DFT results

| crystal | space group | theory | total magnetic moment per atom [μB/atom] |
|---|---|---|---|
| lead manganese chloride Pb2MnCl6 | P4_2/mnm | r²SCAN+U+rVV10 | 0.00 |
| intermetallic NbCoNi2 | Amm2 | r2SCAN meta-GGA | 0.00 |
| strontium nickel antimonide Sr5Ni2Sb | I4/mcm | r2SCAN meta-GGA | 0.03 |
| NiCoSe4 | P21/c | r2SCAN meta-GGA | 0.17 |
| TcIBr3 | Cc | r²SCAN+rVV10 | 0.00 |
| rubidium manganese bromide RbMn2Br6 | C2/m | r²SCAN+U+rVV10 | 0.00 |
| Pd6PtAu | C2/m | r2SCAN meta-GGA | 0.32 |
| cesium strontium mercury fluoride CsSrHgF6 | Imma | r2SCAN meta-GGA | 0.00 |
| NaNpO2(OH)2 | P2_12_12_1 | r²SCAN+U | 0.25 |
| Mn2RhPd | Cmmm | r2SCAN meta-GGA | 0.00 |
| intermetallic Sc12MgFe6 | Im-3 | r2SCAN meta-GGA | 0.39 |
| intermetallic Pd4Pt | R-3m | r2SCAN meta-GGA | 0.41 |
| wilhelmkleinite (ZnFe2(AsO4)2(OH)2) | - | r²SCAN+U | 0.00 |
| sodium cadmium chromium fluoride NaCd2CrF8 | Cmmm | r²SCAN+U | 0.25 |
| barium cerium rhodium oxide Ba4CeRh3O12 | C2/m | r2SCAN meta-GGA | 0.05 |
| rubidium sodium plutonium chloride RbNaPuCl6 | P-31c | r²SCAN+U | 0.44 |
| K2Am2Ti3O10 | Fmm2 | r2SCAN meta-GGA | 0.71 |
| NaNpMo2O8 | I-4 | r2SCAN meta-GGA | 0.00 |
| thallium silver uranium selenide Tl2Ag2USe4 | C2/m | r²SCAN+rVV10 | 0.00 |
| cesium silver plutonium bromide Cs2AgPuBr6 | Fm-3m | r²SCAN+rVV10 | 0.00 |
| strontium cobalt phosphide Sr2Co12P7 | P-6 | r2SCAN meta-GGA | 0.38 |
| Eu2ZnVO2Se2 | P3m1 | r2SCAN meta-GGA | 0.00 |
| cesium nickel bromide CsNiBr4 | C2/m | r²SCAN+U+rVV10 | 0.00 |
| intermetallic Sc5Ga3 | C2/m | r2SCAN meta-GGA | 0.04 |